Calculated properties

When a S–O defect pair (S_N–O_N) in BN (No. 216) (charge 0, Cs symmetry, atom: the defect's O, with 3 B as neighbours) is calculated with RPBE at r2SCAN's lattice, the single-atom (Einstein) wavenumber (stiffest axis, with all other atoms held) is 805 cm-1.
When N on O's site next to a vacancy of Al in theta-Al2O3 (C2/m) (charge 0, at a 3-fold site of O, Cs symmetry, atom: the defect's N, with 1 O as neighbours) is calculated with r²SCAN, the single-atom (Einstein) wavenumber (stiffest axis, with all other atoms held) is 1031 cm-1, the single-atom (Einstein) wavenumber (middle axis, with all other atoms held) is 323 cm-1 and the single-atom (Einstein) wavenumber (softest axis, with all other atoms held) is 269 cm-1.
When a Ti–Si defect pair (Ti_Si–Si_C) in 4H-SiC (No. 186) (4H polytype, charge +1, C3v symmetry, atom: the defect's Si, with 3 Si and 1 Ti as neighbours) is calculated with HSE06 at r2SCAN's lattice, the single-atom (Einstein) wavenumber (stiffest axis, with all other atoms held) is 461 cm-1.
We ran r²SCAN on a F–S defect pair (F_i–S_N) in hexagonal GaN (charge 0, Cs symmetry, atom: the defect's F, with 3 Ga, 5 N and 1 S as neighbours) and found that its single-atom (Einstein) wavenumber (stiffest axis, with all other atoms held) is 465 cm-1, its single-atom (Einstein) wavenumber (middle axis, with all other atoms held) is 455 cm-1 and its single-atom (Einstein) wavenumber (softest axis, with all other atoms held) is 397 cm-1.